When PbSnSSe (space group R3m) is calculated with LDA, the formation energy is -0.50 eV per atom.
When gold monocyanide (space group P6mm) is calculated with sX-LDA, the calculated smallest direct gap is 2.857 eV.
When Mg3Ir2RhSn3 (space group P-62m) is calculated with HSE06, the density of states within about 0.2 eV of the Fermi level is 0.359 states/eV per atom.
We ran HSE06 on Ga2SeSTe (space group Cc) and found that its lowest optical phonon at the zone centre (negative if imaginary) is 46.67 cm⁻¹.
We ran r2SCAN+D3(BJ) on HfNb₂MoO₆ (space group R3) and found that its magnetic moment is 0.20 μB per atom.
We ran revTPSS on In₃As₂Sb (space group Pmn2₁) (remark: doubtful: it includes the strain energy of another functional's geometry) and found that its formation energy is -0.11 eV per atom.
We ran HSE06 on half-Heusler NbRuSb (space group F-43m) and found that its calculated smallest direct gap is 2.342 eV.
We ran AM05 on MgAl₅ (space group P1) and found that its density of states within about 0.2 eV of the Fermi level is 0.400 states/eV per atom.
When MgHg2ZnSeTe3 (space group Cm) is calculated with LDA (remark: doubtful: it includes the strain energy of another functional's geometry), the formation energy is -0.39 eV per atom.
When boron nitride (space group P6̄m2) (pressure: 3 GPa) is calculated with rev-vdW-DF2, the lowest optical phonon at the zone centre (negative if imaginary) is 68.50 cm⁻¹.
We ran PET-OMat-S (machine-learned potential) on Zr2TiPdSi4 (space group Pm) and found that its formation energy is -0.66 eV per atom.
We ran r²SCAN on TiNi5Sb (space group P4/mmm) and found that its density is 8.290 g/cm³, its mean distance to the nearest neighbour is 2.523 Å, its lattice constant a is 3.595 Å, its lattice constant c is 7.178 Å and its mean distance from the Ni site to its first shell of neighbours is 2.533 Å.
When NiPSe (space group P3m1) is calculated with LDA, the lowest optical phonon at the zone centre (negative if imaginary) is 126.1 cm⁻¹.
When RbMoSO6 (space group P312) is calculated with PBEsol+U, the volume is 14.6 Å³ per atom.
When Zr₄PtCu (space group I422) is calculated with HSE06, the volume is 19.6 Å³ per atom.
We ran SevenNet-0 (machine-learned potential) on Nb9Fe2Ru (space group C2/m) (+2% biaxial strain in the (001) plane, other dimensions held) and found that its energy relative to the unstrained cell is 14.99 meV/atom and its mean in-plane stress, positive in tension is 6.622 GPa.